The reaction La* + 3 F* + 2 NMe3(g) → La vacancy + LaF3(NMe3)2(g) at a top La atom (originally bonded to 9 F) on LaF3 surface with (0001) orientation (1.33 nm² cell) was studied in HSE06-D3(BJ)//r²SCAN+rVV10 (remark: not checked against measurements), where its overall ΔE per removed atom equals 3.85 eV.

The reaction Ni* + 2 Cl* + CH3OH(g) → Ni vacancy + NiCl(OCH3)(g) + HCl(g) at a top Ni atom (originally bonded to 5 Cl) on NiCl2 surface with (10-14) orientation (1.44 nm² cell) was studied in ωB97M-V//r²SCAN+rVV10 (remark: r2SCAN+rVV10 missed its lab check on which materials etch), where its overall ΔE per removed atom equals 4.19 eV.

The reaction In* + 3 F* + 2 CH3OH(g) → In vacancy + InF(OCH3)2(g) + 2 HF(g) at a top In atom (originally bonded to 6 F) on InF3(01-12) (1.17 nm² cell) was studied in rev-vdW-DF2//r²SCAN+rVV10 (remark: r2SCAN+rVV10 missed its lab check on which materials etch), where its overall ΔE per removed atom equals 4.82 eV.

Within r²SCAN+rVV10, the reaction Cu* + HI(g) + PMe3(g) → CuI(PMe3)(g) + 0.5 H2(g) at the added Cu atom (originally bonded to 3 Cu) on adatom-bearing Cu(111) (1.37 nm² cell) (remark: not checked against measurements) is found to have an overall ΔE per removed atom of -1.44 eV.

Within ωB97M-V//r²SCAN+rVV10, the reaction Sn* + 4 F* + SiH4(g) → Sn vacancy + SnHF3(g) + SiH3F(g) at a top Sn atom (originally bonded to 6 F) on SnF4 surface with (001) orientation (1.65 nm² cell) (remark: r2SCAN+rVV10 missed its lab check on which materials etch) is found to have an overall ΔE per removed atom of 3.19 eV.

Within rev-vdW-DF2//r²SCAN+rVV10, the reaction Al* + 3 F* + 3 Ga(NMe2)3(g) → Al vacancy + Al(NMe2)3(g) + 3 GaF(NMe2)2(g) at a top Al atom (originally bonded to 3 F and 3 O) on fluorinated α-Al2O3(0001), with 10.2 F per nm² (in a rebuilt form of the surface, 1.37 nm² cell) (remark: r2SCAN+rVV10 missed its lab check on which materials etch; the starting site has a lower form; the surface has many rebuilt forms, and lower ones may exist) is found to have an overall ΔE per removed atom of 4.97 eV.

The reaction Hf* + 4 F* + 2 SiBr4(g) → Hf vacancy + HfF2Br2(g) + 2 SiFBr3(g) at a top Hf atom (originally bonded to 6 F) on amorphous HfF4 (1.39 nm² cell) was studied in RPBE//r²SCAN+rVV10 (remark: r2SCAN+rVV10 missed its lab check on which materials etch; one site of one small amorphous model), where its overall ΔE per removed atom equals 0.24 eV.

The etch reaction GaF3(s) + 3 HI(g) → GaI3(g) + 3 HF(g) of GaF3 bulk phase (R-3c) was studied in rev-vdW-DF2//r²SCAN+rVV10 (remark: only r2SCAN+rVV10 has a lab check's verdict), where its overall ΔE per removed atom equals 0.52 eV.